Calculated properties

hybrid DFT (HSE06) run on InGaZnO₄ (space group No. 10), hafnium–vacancy defect pair (Hf_In–v_Zn), chemically ordered alloy (remark: the host may rearrange around Hf_In–v_Zn(+1)) finished: transition level above valence band (+1/-1) = 0.86 eV, transition level below conduction band (+1/-1) = 2.12 eV
r2SCAN with HSE06 band edges run on BaIn₂O₄ (space group No. 11), missing indium atom (v_In), 2e site at (0.84, 0.25, 0.89), most favorable growth conditions for the defect finished: formation energy with Fermi level in mid gap = 3.73 eV
DFT (r2SCAN) run on ScAlCO (space group P63mc), (10-10) surface, ending in half a plane of Al2O2 over ScC, from the bulk band edges finished: ionization potential = 4.1 eV
r2SCAN+rVV10 run on BaBi2Se4 (space group Cmcm), (001) surface, ending in Se over Bi, from the bulk band edges finished: ionization potential = 5.6 eV